Simulation summary

Formula; Space group; System; Method; E_vac − E_VBM [eV]
tetragonal CdFrP(100) surface; P4/nmm; 9.0 Å slab; PBEsol; 3.00
tetragonal SrTe2(100) surface; I4/mcm; 6.9 Å slab; mBEEF; 5.65
tetragonal AgAl2CuS4(100) surface; I-42m; 13.3 Å slab; r2SCAN; 6.02
triclinic O3VZn(001) surface; P-1; 19.9 Å slab; r2SCAN+rVV10; 5.15